First-principles data

| formula | method | remark | electronic energy change of the reaction, ΔE [eV] | ΔG at 200 °C with each gas at 1 bar [eV] | ΔG at 300 °C with each gas at 1 bar [eV] | ΔG at 400 °C with each gas at 1 bar [eV] |
|---|---|---|---|---|---|---|
| reaction MoHCp(CO)3(g) + 10 N2O(g) → Mo(s) + 5 CO2(g) + 3 CO(g) + 3 H2(g) + 10 N2(g) | r2SCAN+rVV10//rev-vdW-DF2 | this method missed its lab check, putting depositions too far uphill | -21.04 | -28.79 | -30.19 | -31.60 |
| the reaction Rh(CH2CHCH2)3(g) + 18 HCOOH(g) → Rh(s) + 27 CO(g) + 33/2 H2(g) + 9 H2O(g) | rev-vdW-DF2 | this method missed its lab check, putting depositions too far uphill | 28.44 | 1.17 | -3.51 | -8.20 |